Computed values

At the HSE06 level, substitutional selenium on the oxygen site ($\mathrm{Se_{O}}$) in monoclinic HfO$_{2}$ (charge +3, spin 1/2, on the O site with 3 Hf at a mean 2.08 Å, about C1 symmetry, nucleus: O with 4 Hf at 2.11 to 2.27 Å, 2.89 Å from the atom with the most spin) (remark: this charge is never the stable one) shows a ¹⁷O A$_{iso}$ of -8.09 MHz, an anisotropic part b of the ¹⁷O hyperfine interaction (A∥ = a$_{iso}$ + 2b) of -3.06 MHz, a ¹⁷O quadrupolar coupling constant C$_{Q}$ of -1.01 MHz, a η$_{EFG}$ of 0.22, an atomic spin population (Voronoi partitioning) of 0.020 electrons and an integrated s spin density inside the atomic PAW sphere of 0.001 electrons.
At the r2SCAN on HSE06 geometries level, Mg on Al's site next to Si on Al's site in α-Al2O3 [R-3c] (charge +1, spin 1/2, about C1 symmetry, nucleus: O with 4 Al at 1.88 to 2.04 Å, 2.47 Å from the atom with the most spin) (remark: in a test radical the isotropic part was over 25% off the all-electron value) shows a ¹⁷O A$_{iso}$ of -27.7 MHz and an anisotropic part b of the ¹⁷O hyperfine interaction (A∥ = a$_{iso}$ + 2b) of -31.1 MHz.